* tetragonal strontium oxide Sr5O4(101) slab in I4/m, no. 87, film thickness 8.8 Å: LDA (remark: doubtful: it includes the strain energy of another functional's geometry) specific surface energy 0.6 J m⁻²
* Sc6Ir5Pt in Cmmm, (010) surface, 6.6 Å film: LDA (remark: doubtful: it includes the strain energy of another functional's geometry) specific surface energy 2.4 J m⁻²
* CuCoNiS4 in Imma: LDA density of states N(E) averaged over approximately E_F ± 0.4 eV 0.493 states/eV per atom
* TiNbSi4 in C2/m, W substituting for Nb, 25% W: r²SCAN+rVV10 density of states N(E) averaged over approximately E_F ± 0.4 eV 0.394 states/eV per atom
* hexagonal indium aluminum arsenide In2AlAs3 in P63mc, no. 186, neutral interstitial In, 36-atom supercell: r2SCAN theoretical largest energy gap near the Fermi level 0.460 eV, theoretical E_gap (HOMO-LUMO) 0.000 eV
* tetragonal Sc3VRu4 intermetallic in P4/mmm, no. 123, Sc-site Ta (14-fold site), site fraction 1/12: rev-vdW-DF2 density of states N(E) averaged over approximately E_F ± 0.4 eV 0.546 states/eV per atom
* alpha-Nb2C in Pnma, no. 62, C-site Ge, site fraction 1/8: r2SCAN density of states N(E) averaged over approximately E_F ± 0.4 eV 0.446 states/eV per atom
* Ca4AuSnN2 in Amm2: PBEsol wavenumber of the lowest-lying optical phonon at the Brillouin zone centre (negative if imaginary) 55.73 cm⁻¹
* monoclinic ordered GaTe0.5Se0.5 in C2/m, no. 12, 2D sheet, number of layers: 2: MS0 ionization potential (IP) 5.4 eV
* K2CaSn2S4 in C2/m, (010) surface, 8.1 Å film: r2SCAN theoretical band gap 1.5 eV
* monoclinic Si6Ge5Sn in Pm, no. 6, Si-site B (site 4 of 6), site fraction 1/24: SevenNet-0 (machine-learned potential) ΔE_sub 0.7 eV
* rhombohedral platinum selenide PtSe2 in R-3m, no. 166: HSEsol theoretical direct gap E_g,dir 1.411 eV
* trigonal Ru2Co intermetallic in P-3m1, no. 164, (0001) facet, film thickness 12.6 Å: HISS net magnetic moment μ 1.5 Bohr magnetons per atom
* trigonal HfV8Mo3 intermetallic in P3m1, no. 156, neutral vanadium monovacancy (site 1 of 4), 36-atom supercell: r2SCAN mean outward relaxation of the nearest neighbours around the defect -0.160 Å, largest displacement of a host atom 0.177 Å
* triclinic SrBiNO5 in P1, no. 1, Bi-site Sn, site fraction 1/4: HSE06 theoretical largest energy gap near the Fermi level 1.804 eV, theoretical E_gap (HOMO-LUMO) 1.804 eV, cell spin magnetic moment 1 μB, maximum spin magnetic moment on a single atom 0.145 μB
* rhombohedral CoPt2Ni intermetallic in R-3m, no. 166, (11-20) facet, film thickness 8.0 Å: r2SCAN density of states N(E) averaged over approximately E_F ± 0.2 eV 0.936 states/eV per atom, spin polarisation of the electronic states near the Fermi level -68.54 %, maximum spin magnetic moment on a single atom 2.226 μB
* TaCu5 in P4/mmm: ADP (force field) cell volume per atom 13 A^3/atom
* tetragonal rubidium sodium tantalum selenide RbNa2TaSe4(100) slab in I-42m, no. 121, film thickness 7.5 Å: PBEsol ionization potential (IP) 5.8 eV
* monoclinic Fe2Pt5Ni5 intermetallic in C2/m, no. 12: r2SCAN density of states N(E) averaged over approximately E_F ± 0.4 eV 0.805 states/eV per atom, spin polarisation of the electronic states near the Fermi level -58.10 %, maximum spin magnetic moment on a single atom 3.340 μB
* tetragonal PH4I in P4/nmm, no. 129, P-site Sb, site fraction 1/8: HSE06+D3(BJ) theoretical largest energy gap near the Fermi level 4.734 eV, theoretical E_gap (HOMO-LUMO) 4.734 eV
* HfTiO4 in Pnc2, Sc substituting for Ti, 1 in 4: r2SCAN cell spin magnetic moment 1 μB, maximum spin magnetic moment on a single atom 0.193 μB
* rhombohedral strontium magnesium yttrium sulfide Sr3MgY3S8 in R-3m, no. 166: r2SCAN a 7.958 Å, cell parameter along the c axis 20.43 Å
* rhombohedral RbKSrCr2O8 in R3m, no. 160: HSE06 formation energy per atom -2.0 eV/atom
* MgZn2WO6 in R3, Al substituting for Zn (3-fold site), 1 in 8: HSE06 theoretical largest energy gap near the Fermi level 3.571 eV, theoretical E_gap (HOMO-LUMO) 0.258 eV, cell spin magnetic moment 1 μB, maximum spin magnetic moment on a single atom 0.176 μB